## half-Heusler TiPtGe, -1% uniaxial strain along [111]
revPBE0 results
theoretical bandgap: 2.26 eV

## In₂Al₃As₃P₂ in No. 44, at 8 GPa
GGA-PBEsol results
remark: doubtful
ε(0): 11.8